Calculated properties

Ba2CaTe3 (No. 164), Eu substituting for Ca (Eu_Ca) / r²SCAN+rVV10 with HSE06 band edges / 300 K emission peak width (FWHM) for capture of a CBM electron by the +1 charge state: 0.21 eV
Sr4Nb2O9 (No. 176), Ti substituting for Nb (Ti_Nb) / r²SCAN with HSE06 band edges (remark: further charges may be stable) / 300 K emission peak width (FWHM) for capture of a CBM electron by the 0 charge state: 0.74 eV
Hf2ON2 (No. 1), Si substituting for N (Si_N), Wyckoff position 1a (0.98, 0.2, 0.92) / r²SCAN with HSE06 band edges (remark: further charges may be stable) / emission linewidth at room temperature for hole capture by the -1 charge state: 0.53 eV
orthorhombic perovskite yttrium scandate, Mg substituting for Y (Mg_Y) / r²SCAN with HSE06 band edges / 300 K emission peak width (FWHM) for capture of a CBM electron by the 0 charge state: 0.75 eV
Ca2VO4Cl (No. 57), Pm substituting for Ca (Pm_Ca), Wyckoff position 4c at (0.12, 0.25, 0) / r²SCAN with HSE06 band edges (remark: further charges may be stable) / emission linewidth at room temperature for hole capture by the 0 charge state: 0.61 eV
GaS (gallium(II) sulfide) (No. 187), As substituting for S (As_S), 2i, frac. coords. 2/3 1/3 0.15 / r²SCAN+rVV10 with HSE06 band edges / 300 K emission peak width (FWHM) for capture of a CBM electron by the 0 charge state: 0.33 eV
Mo2O4(P2O7) (No. 62), W substituting for Mo (W_Mo), Wyckoff position 4c at (-0.0, 0.25, 0.22) / r²SCAN with HSE06 band edges / 300 K emission peak width (FWHM) for capture of a CBM electron by the +1 charge state: 0.77 eV
ErMoO4F (No. 14), Co substituting for Mo (Co_Mo) / r²SCAN with HSE06 band edges / emission linewidth at room temperature for hole capture by the -2 charge state: 0.63 eV